Within DFT-r2SCAN, a neutral Cu vacancy in Ti3CuAu2 in P4/nmm (Cu-rich) is found to have a defect formation enthalpy ΔH_f of 1.46 eV.
As2K3LiMgNiS2 in P2221 was studied in DFT-HSE06, where its calculated bandgap equals 1.45 eV.
Sr2Sc2O5 in Cmcm was studied in PBE0, where its net spin moment equals 0.00 μB per atom.
Within DFT-r2SCAN, Ba5O18Pb2SnSrTi3 in P1 is found to have an atomic volume of 13.9 Å3/atom.
Within DFT-r2SCAN, OTi3(11-20) surface in P6222 is found to have a surface formation energy of 2.06 J m-2.
ordered Sn0.5Ge0.5Te in Pmc21 was studied in r2SCAN+rVV10, with faces that a learned potential relaxed and DFT didn't, where its formation energy of a 5 nm nanoparticle from MLIP-relaxed slabs (no DFT relaxation) equals -0.035 eV/atom.
Within DFT-r2SCAN, K2O11Sb4 in Pmma is found to have a heat of formation of -1.65 eV/atom.
Within an estimate of Ce³⁺'s light (r2SCAN+U ΔSCF and a learned potential's force constants), LiBaGaAl2N4 in P42/m is found to have a predicted Stokes shift ΔS of the Ce³⁺ activator of 0.09 eV and an estimated bandwidth of each component of the Ce³⁺ emission doublet at 300 K of 130 meV.
Within r2SCAN+rVV10, GeIn2MgSb4 in I-42m is found to have an atomic volume of 32.9 Å3/atom.
Within DFT-r2SCAN, As6BeSi3Zn2(106) surface in I-42d is found to have a surface formation energy of 0.86 J m-2.
Within DFT-r2SCAN, the (10-17) surface of HfTi4N5 in P63/mmc is found to have a surface formation energy of 2.12 J m-2.
CdZn2BeTe4 in I-4 was studied in G0W0 from r2SCAN (with r2SCAN's spin-orbit coupling added), where its calculated G0W0+SOC direct band gap equals 2.51 eV and its calculated G0W0+SOC direct–fundamental gap difference equals 0.00 eV.